Simulation summary

calcium vanadium oxide CaV2O6 (space group C2/m) | r2SCAN+rVV10 | calculated bandgap 2.9 eV
C3Cs2O9Sr2 (space group I213) | HSE06 | calculated bandgap 6.5 eV
rubidium tin oxide Rb2SnO3 (space group Cmcm) | r2SCAN+rVV10 | calculated bandgap 3.0 eV
cesium lead fluoride Cs3Pb2F7 (space group Pnma) | r2SCAN | calculated bandgap 4.3 eV
intermetallic K2AuBi (space group P63/mmc) | r2SCAN+rVV10 | calculated bandgap 0.0 eV
Ca2SnI6 (space group R-3) | HSE06 | calculated bandgap 3.8 eV
C2N4Si (space group Pn-3m) | HSE06 | calculated bandgap 5.6 eV
CuGeP3Si (space group Cc) | HSE06 | calculated bandgap 0.9 eV
Ga3O12Sc2Y3 garnet | HSE06 | calculated bandgap 5.5 eV
Bi3CsI2O4 (space group Amm2) | HSE06 | calculated bandgap 2.5 eV
ClCsO3U (space group P21/m) | HSE06 | calculated bandgap 3.8 eV
thallium copper beryllium telluride TlCuBe2Te4 (space group I-4) | HSE06 | calculated bandgap 0.7 eV